First-principles data

r2SCAN run on ferroelectric orthorhombic HfO2, hafnium–oxygen divacancy (Va_Hf–Va_O) (remark: v_Hf–v_O(-6) may not be converged; v_Hf(-4) may not be converged; v_Hf can rearrange into a lower defect) finished: binding energy (positive if they attract) (v_Hf(-4) + v_O(-2) → v_Hf–v_O(-6)) = -0.43 eV